{"formula": "Rb3AlP2", "sg": "Ibam, No. 72", "xc": "r2SCAN+rVV10 shifted to the HSE06 gap", "refractive index along the a axis at 589 nm": 3.00, "refractive index along the b axis at 589 nm": 2.84, "n (E ∥ c, λ = 589 nm)": 2.72}